* third transition state in the aqueous cleavage of the Si-C bond of Si(OH)3-CH2SiH3 (a cluster model of SiC or SiCO) by acid hydrolysis with H3O⁺, 2 further explicit waters, etchant at 1 mol/L, dissociative path; at this point: Si-O forms: B3LYP-D4/C-PCM Si–C distance to the leaving group 3.615 Å, magnitude of the imaginary vibrational frequency 40 cm-1, incipient Si–O bond length 3.370 Å, ∠(forming bond, bond to LG) 121 °
* thermal ALD of IrSi on Si-terminated IrSi(011) (axes b < a < c) from Ir(Me-amd)(CO)2, then SiCl4, then H2, doses: 10 Pa for 2 s then 100 Pa for 10 s then 100 Pa for 10 s, with 5 s purges, Me-amd: N,N'-dimethylacetamidinate: a mean-field microkinetic model on optB88-vdW//rev-vdW-DF2 (worse than guessing on published processes) (remark: this model missed its lab check; growth from the precursor alone may be false; the precursor already loosens a ligand as it lands; the model has no sink for the precursor's carbon, so any that stays limits growth; unlimited, CVD-like growth from an endless supply of gas, off the film's composition, with solid C favoured; may be a numerical spike) net Ir GPC at 200 °C 3.6 atoms/nm², net Si GPC at 200 °C 0.0084 atoms/nm²
* layered hexagonal (held flat) Zn0.67Mg0.33O with uncompensated vacancies on 2.08% of the O sites, no applied stress, one SQS realization with cell contents Zn<sub>32</sub>Mg<sub>16</sub>O<sub>47</sub>: LDA (remark: not checked against measurements) relative energy (wurtzite phase = 0) 53.2 meV per formula unit
* RhCl(CO)<sub>2</sub> + CH<sub>3</sub> → Rh(CO)<sub>2</sub> + CH<sub>3</sub>Cl (abstraction, gas phase): ωB97X-D3(BJ) Hirshfeld partial charge on the Rh atom of the first product 0.03 e, C-Cl distance (new bond, second product) 1.77 Å, Mayer bond order between the newly bonded C and Cl atoms in the second product 0.97, Hirshfeld charge at the C center of the second product -0.08 e